Computed values

W₂Al (P4₂/mnm, #136) by PBE → volume 15.4 A^3/atom
ordered InP₀.₅Sb₀.₅ (R3m, #160) by LDA (remark: without LO-TO splitting) → top zone-centre optical mode 303 1/cm